First-principles data

r2SCAN+rVV10 predicts that YbFrS₂ [No. 166] has a field gradient Vzz (Fr) of -45.6 ×10²¹ V/m², a field gradient's asymmetry (Fr) of 0.00, a field gradient Vzz (S) of 1.87 ×10²¹ V/m², a field gradient's asymmetry (S) of 0.09, a quadrupole coupling size (S) of 3.13 MHz and a highest NQR line (S) of 1.57 MHz.

r²SCAN predicts that Ag₂Sr₅O₈ [No. 139] has an electron density of states mass of 0.81 m_e, an effective density of conduction states at 300 K of 1.8e+19 per cm³, a distance to the next conduction band of 1.20 eV, a hole mass of 3.5 m_e, a hole density of states mass of 5.2 m_e and an effective density of valence states at 300 K of 3e+20 per cm³.

r²SCAN gives AlMoRu₂ [No. 123] a nearest neighbours (Ru–Al) of 2.59 Å and a nearest neighbours (Ru–Mo) of 2.67 Å.

r²SCAN gives MoAgBa₂O₆ [No. 12] a magnetic moment of 0.00 μB/atom.

r²SCAN gives Cu₂LaGe₂ [No. 139] a states at the Fermi level per eV per atom of its element (La 5d) of 0.40, a states at the Fermi level per eV per atom of its element (La 4f) of 0.088, a states at the Fermi level per eV per atom of its element (Cu 3d) of 0.10, a states at the Fermi level per eV per atom of its element (Ge 4s) of 0.024 and a states at the Fermi level per eV per atom of its element (Ge 4p) of 0.29.

r2SCAN+rVV10 predicts that CsN₂F [No. 12] has a volume of 23.8 Å³/atom.

r²SCAN predicts that PdSc₂Si [No. 38] has a mean interband ε2 from 800 to 2500 nm of 31.

r2SCAN+rVV10 predicts that SnCe₃Tl₃S₈ [No. 166] has a volume of 28.8 Å³/atom.

r²SCAN gives AlAg₃Sc₄ [No. 123] an interband ε2 (3 eV) of 8.5 and an interband ε2 (5 eV) of 6.7.

r²SCAN predicts that GaV₆As [No. 200] has a states at the Fermi level per eV per atom of its element (V 3d) of 1.50, a states at the Fermi level per eV per atom of its element (Ga 4s) of 0.019, a states at the Fermi level per eV per atom of its element (Ga 4p) of 0.32, a states at the Fermi level per eV per atom of its element (As 4s) of 0.014 and a states at the Fermi level per eV per atom of its element (As 4p) of 0.10.

r2SCAN+U gives CrGa₂NiO₆ [No. 15] a volume of 10.5 Å³/atom.

r2SCAN+rVV10 predicts that C₁₀H₁₀ClN₃O₂S [No. 9] has a distance to the next valence band of 0.01 eV.

r2SCAN+rVV10 gives SnCdPbCl₆ [No. 102] a volume of 29.6 Å³/atom.

r2SCAN+rVV10 predicts that C14H8N4S6 [P-1] has a hole mass (at 4° from a) of 0.91 m_e and a hole mass (at 6° from the normal to the ac plane) of 5.9 m_e.

r2SCAN+rVV10 gives SrCaY2Te4 [P2/m] a reflectance (450 nm) of 20 %, a reflectance (550 nm) of 12 %, a reflectance (633 nm) of 10 % and a reflectance (650 nm) of 10 %.

When VCl2 (P-3m1) is measured, the bulk modulus is 22.5 GPa. r2SCAN+U+rVV10 predicts that CdI2-type VCl2 [P-3m1] has a bulk modulus of 25 GPa.

r2SCAN+rVV10 predicts that Cu₂LiFrCl₄ [No. 23] has a mean Bader charge (Fr) of 0.88 e, a mean Bader charge (Li) of 0.90 e, a mean Bader charge (Cu) of 0.53 e and a mean Bader charge (Cl) of -0.71 e.

r²SCAN gives TaSrO₂N [No. 7] a hole mass (at 25° from [101]) of 0.77 m_e, a hole mass (along b) of 2.3 m_e and a hole mass (at 10° from [10−1]) of 5.6 m_e.

r2SCAN+rVV10 predicts that HfNa₂Te₂S [No. 12] has a field gradient Vzz (S) of 0.63 ×10²¹ V/m², a field gradient's asymmetry (S) of 0.61, a quadrupole coupling size (S) of 1.05 MHz and a highest NQR line (S) of 0.558 MHz.

r2SCAN+rVV10 predicts that TmCaTlBr₆ [No. 163] has an electron density of states mass of 2.5 m_e, an effective density of conduction states at 300 K of 1e+20 per cm³, a distance to the next conduction band of 0.00 eV, a hole mass of 0.80 m_e, a hole density of states mass of 0.76 m_e and an effective density of valence states at 300 K of 1.7e+19 per cm³.

r2SCAN+rVV10 predicts that Bi₂Mg₃ [No. 167] has a states at Fermi level with spin-orbit coupling of 0.07 per eV per atom.

r²SCAN predicts that NbMnLa₂N₅ [No. 36] has a nearest neighbours (Mn–N) of 1.77 Å, a nearest neighbours (Nb–N) of 1.88 Å and a nearest neighbours (La–N) of 2.52 Å.

r2SCAN+U shifted to the HSE06 gap gives VMn₅O₈ [No. 12] a calculated onset above band gap of 0.59 eV, an onset of direct absorption at 10 per μm of 3.48 eV, a direct absorption at 589 nm of 0.00 per μm and an efficiency of an ideal solar cell 0.5 μm thick by direct absorption of 4.7 %.

r2SCAN+rVV10 predicts that CdGa4Sb4S [R3m] has an electron effective mass of 0.07 m_e.